* monoclinic ZrO2 [P21/c], F on O's site next to interstitial H, charge +1, spin 1/2, on the O site with 3 Zr at a mean 2.09 Å, about C1 symmetry, nucleus: Zr with 6 O at 2.11 to 2.21 Å and 1 F at 2.23 Å, with the most spin: HSE (remark: hardly checked against measurements for such a metal; this charge is never the stable one; much of the isotropic part may be the PAW potential's error; the isotropic part is numerically unsure by about 3 MHz; the orbital term is left out, and may be large; the isotropic part lacks core polarization) isotropic component of the ⁹¹Zr hyperfine tensor 67.1 MHz
* ordered Hf₀.₅Zr₀.₅O₂ [Pc], C-for-O substitution, polar orthorhombic phase, Hf and Zr in alternate (001) planes, charge +3, spin 1/2, on the O site with 2 Hf and 2 Zr at a mean 2.19 Å, about C1 symmetry, nucleus: Zr with 6 O at 2.06 to 2.19 Å and 1 C at 2.32 Å, 2.32 Å from the atom with the most spin: r²SCAN on HSE06 geometries (remark: the isotropic part is numerically unsure by about 3 MHz; the isotropic part lacks core polarization; in a test radical the isotropic part was over 25% off the all-electron value) isotropic component of the ⁹¹Zr hyperfine tensor -1.94 MHz